| Compound | Symmetry | Case | Theory | Remark | Result | expt. |
|---|---|---|---|---|---|---|
| K2NaLiSSe | Pmm2, No. 25 | -1% isotropic strain within the (100) plane | HSE06 hybrid DFT | - | calculated band gap Eg 3.52 eV | - |
| Ti3W2V | P4/mmm, No. 123 | - | DFT-LDA | not the ground state; doubtful | atomic volume 14.8 Å3/atom | - |
| Ga5AlP2As4 | R3, No. 146 | - | SevenNet-0 (machine-learned potential) | - | incompressibility 67 GPa | - |
| Mg6NPSb2 | Fm-3m, No. 225 | - | r2SCAN+rVV10 | - | effective mass of electrons 0.20 m_0 | - |
| HfZr2 | P6/mmm, No. 191 | - | DFT-LDA | - | electronic DOS in a window of about ±0.2 eV centered on the Fermi energy 0.787 states/eV per atom; Fermi velocity averaged over the Fermi surface 3.825 10⁵ m/s; unscreened plasma energy averaged over polarisation directions 4.274 eV; intraband plasma energy for polarisation parallel to the basal plane 4.164 eV; c-axis unscreened plasma energy 4.488 eV; orientation-averaged ρλ product 13.21 10⁻¹⁶ Ω m² | - |
| Hf3ZrTi2N6 | P4/mmm, No. 123 | - | PET-OMat-S (machine-learned potential) | - | incompressibility 253 GPa | - |
| WRuCo2 | I-4m2 | - | TASK | - | magnetization M 0.73 μB per atom | - |
| CuCl3 | C2/m, No. 12 | uniaxial strain ε = -3.6% along [001] | HSE06+D3(BJ) | - | magnetization M 0.00 μB per atom | - |
| CuAlSe2 (copper aluminum diselenide) | P42/m, No. 84 | - | optPBE-vdW | - | calculated band gap Eg 2.42 eV | CuAlSe2 (I-42d): band gap = 2.7 eV |
| Mo3WO12 | P1, No. 1 | +1.5% isotropic strain within the (001) plane | r2SCAN meta-GGA | without LO-TO splitting | ω_max(Γ) 1038 cm^-1 | - |
| 1T-palladium diselenide | - | - | PET-OMat-S (machine-learned potential) | - | lowest zone-center optical phonon frequency (negative if imaginary) 119.9 cm^-1 | - |
| InB3As2Sb2 | P-4m2, No. 115 | - | r2SCAN+SOC | - | atomic volume 19.2 Å3/atom | - |
| CoRu7 | Fm-3m, No. 225 | - | PET-OMat-S (machine-learned potential) | without LO-TO splitting | ω_max(Γ) 191 cm^-1 | - |
| AgCuHgSnS4 | I-4 | +1% biaxial strain in the (100) plane | GGA-PBEsol | - | atomic volume 22.4 Å3/atom | - |
| SrMgO2 | R-3m, No. 166 | - | GGA-PBEsol | - | atomic volume 12.9 Å3/atom | - |
| La2Y2GePTe2 | P2/m | - | r2SCAN meta-GGA | - | mean La–neighbor distance (6 nearest neighbors) 3.094 Å; mean Y–neighbor distance (6 nearest neighbors) 3.097 Å | - |